Simulation summary

Task: estimate the r²SCAN+SOC result for TiW3Si8 (P4/mmm).
Answer: ΔHf -0.32 eV/atom